Simulation summary

| compound | case | functional | remark | ⁶⁷Zn quadrupolar coupling constant C_Q [MHz] | asymmetry ηQ of the quadrupole coupling tensor |
|---|---|---|---|---|---|
| InGaZnO4 in the amorphous state | Zn atom (bonded to 5 O at 1.97 to 2.20 Å), pristine, quenched model 3 | r2SCAN | such values missed their lab check; a learned potential made the glass; the sign means little, as η is near 1 | 10.7 | 0.93 |